formula & system & functional & remark & s-like net spin within the atom's PAW radius [electrons] & atomic p spin population (PAW sphere) [electrons] & d-orbital spin population in the atom's PAW sphere [electrons] \\
\hline
low-density amorphous structure of InGaZnO4 at 5.24 grams per cubic centimetre & In atom (neighbours O at 2.11, 2.13, 2.14, 2.17, 2.24 and 2.26 Å; nearest metal In at 2.98 Å; 3.39 Å from the defect) at interstitial H (charge 0; as H on metal; nearest metals Zn at 1.7 Å, Zn at 2.3 Å, Zn at 2.9 Å, Ga at 3.1 Å and In at 3.4 Å) & LAK on r2SCAN geometries & a learned potential made the glass; this form is never the stable one in HSE06 & -0.001 & -0.001 & 0.000 \\